Computed values

Formula & Symmetry & Case & Functional & Remark & Result \\
\hline
(0001) LaF$_{3}$ & - & ligand transfer F* + AlCl3 → Cl* + AlFCl2, which hands Cl to a top La atom (originally bonded to 9 F), cell area 1.33 nm² & transition-state theory on HSE06-D3(BJ)//r²SCAN+rVV10 & r2SCAN+rVV10 missed its lab check on barriers; a higher saddle may lie on the way; a lower path may exist; the products lie above the transition state & log10(k/s⁻¹) from the adsorbed state at 150 °C 1.6; log10(k/s⁻¹) from the adsorbed state at 250 °C 3.6; log10(k/s⁻¹) from the adsorbed state at 350 °C 4.9 \\
a-GaZnO (Ga:Zn = 1:2) & - & Zn atom (bonded to 4 O; 3.89 Å from the defect) at an O vacancy (charge 0; the missing O was bonded to 1 Ga and 2 Zn; nearest metals Zn at 1.6 Å, Zn at 1.6 Å, Ga at 1.6 Å, Zn at 3.3 Å and Zn at 3.4 Å) & LAK on r²SCAN geometries & such values missed their lab check; a learned potential made the glass & ⁶⁷Zn quadrupolar coupling constant C_Q 24.5 MHz \\
gaseous Mo(EtCp)(CO) & - & name: carbonyl(ethylcyclopentadienyl)molybdenum & G0W0@ωB97X-D3(BJ)//ωB97X-D3(BJ) & not checked against measurements & binding energy of the occupied level numbered 1 from the HOMO, degenerate sets counted once 6.5 eV; binding energy of the occupied level numbered 2 from the HOMO, degenerate sets counted once 6.6 eV; binding energy of the occupied level numbered 3 from the HOMO, degenerate sets counted once 6.9 eV; binding energy of the occupied level numbered 4 from the HOMO, degenerate sets counted once 7.1 eV; binding energy of the occupied level numbered 5 from the HOMO, degenerate sets counted once 9.2 eV; binding energy of the occupied level numbered 6 from the HOMO, degenerate sets counted once 9.5 eV \\
ZrSiO4 & I41/amd & vacancy of Zr, net spin 0 μB at charge 0 and 1 μB at charge -1, in a metastable form at charge -1 & HSE & a lower electronic state was found; one charge is never the lowest (negative U); the carrier changes its orbital on the way; from an extrapolated curve; such barriers missed their lab check, and real ones can be far lower & classical barrier for electron capture at charge state 0 (configuration-coordinate diagram) 0.00 eV \\
a-InZnO (In:Zn = 1:2) & - & In atom (bonded to 4 O and 1 H; to 5 O without the defect; 2.03 Å from the defect) at an O vacancy holding two H (charge +2; as one H on metal and a hydroxyl; the missing O was bonded to 2 In and 1 Zn; nearest metals Zn at 1.9 Å, In at 2.0 Å, In at 2.0 Å, In at 3.2 Å and Zn at 3.9 Å) & HSE06 on r²SCAN geometries & such values missed their lab check, which had only other elements; a learned potential made the glass & ¹¹⁵In nuclear quadrupole coupling constant (C_Q) -170 MHz \\
fluorinated anatase TiO2(101), with 5.2 terminal F and 5.2 bridging F per nm² & - & etch step *TiF + HF(g) → *TiF-F + H (on 1 O), where F is shared with Ti (HF splitting its H-F bond), at a site with one Ti that starts bonded to O at 1.86, O at 1.93, O at 1.93, O at 1.96, O at 2.00 and F at 1.98 Å, 1.16 nm² cell & r²SCAN+rVV10 & the product has a lower form & final-state length of the newly formed Ti–F bond 2.03 Å \\
HfZrO4 & Cmmm & interstitial Mn & DD-RSH-CAM & a lower state may be missing; a charge may not be stable; this method missed its lab check & lowest stable charge state -3 e \\
c-BN & - & substitutional phosphorus on the boron site (P$_\text{B}$), charge state q = 0 & HSE06 (partly with r²SCAN force constants) + T-matrix & not checked against measurements; from a small supercell, whose images affect the defect strongly & frequency of the lowest phonon-scattering resonance, sharp or broad, determined from scattering phase shifts 9.9 THz \\